Calculations on the substitutional-interstitial Mn-H pair (Mn on the Cu site) in Cu (Fm-3m) (108-site supercell, 1.80 Å apart, sharing 3 host neighbours, H beside 3 Cu) with r2SCAN yield a nearest H–Cu separation of 1.62 Å.